Task: estimate the r2SCAN+U result for CaNiP2O7 (space group P21/c).
Answer: log moment slope with log volume -0.01 and hydrostatic bulk modulus 112 GPa

Task: estimate the r2SCAN+rVV10 result for MgAl2Te4 (space group R-3m).
Answer: hole mass (in the ab plane) 1.1 m_e

Q: What does r2SCAN+rVV10 give for CrHf3Se8 (space group R-3m)?
A: The field gradient Vzz (Cr) is -2.24 ×10²¹ V/m², the field gradient's asymmetry (Cr) is 0.00, the quadrupole coupling size (Cr) is 8.14 MHz, the highest NQR line (Cr) is 4.07 MHz, the field gradient Vzz (Hf) is -5.36 ×10²¹ V/m² and the field gradient's asymmetry (Hf) is 0.74.

Q: What does DFT-r2SCAN give for Ca2Au15Bi2 (space group R-3m)?
A: The quadrupole coupling size (Bi) is 152 MHz and the highest NQR line (Bi) is 25.3 MHz.

Task: estimate the DFT-r2SCAN result for Ba2Pd4Sn3Ge (space group P-4m2).
Answer: mean Bader charge (Ba) 1.28 e, mean Bader charge (Pd) -0.77 e, mean Bader charge (Sn) 0.21 e and mean Bader charge (Ge) -0.12 e

Q: What does DFT-r2SCAN give for KLi2Cu2As2 (space group R-3m)?
A: The formation energy is -0.53 eV/atom.

Task: estimate the DFT-r2SCAN result for NiIr2InB (space group P4/mmm).
Answer: electrons per atom (filled shells, Ni 3d) 8.9, band centre from the Fermi level (filled shells, Ni 3d) -1.84 eV, electrons per atom (filled shells, Ir 5d) 8.0, band centre from the Fermi level (filled shells, Ir 5d) -3.25 eV, electrons per atom (filled shells, In 5s) 1.1 and band centre from the Fermi level (filled shells, In 5s) -7.10 eV

Q: What does r2SCAN+rVV10 give for C9H16BNS (space group Cc)?
A: The quadrupole coupling size (N) is 2.26 MHz, the highest NQR line (N) is 1.71 MHz, the field gradient Vzz (S) is 19.8 ×10²¹ V/m², the field gradient's asymmetry (S) is 0.62, the quadrupole coupling size (S) is 33.2 MHz and the highest NQR line (S) is 17.7 MHz.